| Crystal | Space group | Case | Theory | Result |
|---|---|---|---|---|
| IrNbS4 | - | atomically thin sheet, at the lattice parameters of TaNbS4 | rSCAN | calculated smallest direct gap 0.297 eV |
| GaAlNP | Pmm2, #25 | - | PET-OMAD-S (machine-learned potential) | formation energy -0.53 eV per atom |
| LaSm | R-3m | - | MACE-MPA-0 (machine-learned potential) | elastic constant C44 17.08 GPa; Poisson's ratio (Hill average) 0.230; longitudinal speed of sound in a polycrystal 2.849 km/s; transverse speed of sound in a polycrystal 1.688 km/s; elastic Debye temperature 169.4 K |
| V2WMoS8 | P-6m2, #187 | - | rev-vdW-DF2 | calculated band gap 0.00 eV |
| CsCu2Br3 | Cmcm, #63 | -0.5% strain applied along the [010] axis | PBE+D3(BJ) | mean electron effective mass 0.32 electron masses |
| NaBr | Pm-3m | - | PBE | hole mass (harmonic mean over directions) 1.039 m_e |
| zinc-blende SiGe | F-43m | - | PBE | shear modulus (Hill average) 56.22 GPa; Young's modulus (Hill average) 134.6 GPa; energy relative to the Imm2 structure 3.71 meV/atom; Poisson's ratio (Hill average) 0.197; Vickers hardness (empirical estimate) 8.490 GPa |
| Pb5Ge11 | P3m1, #156 | (0001) biaxial strain, ε = +2% | PET-OMat-S (machine-learned potential) | volume 30.8 Å³ per atom |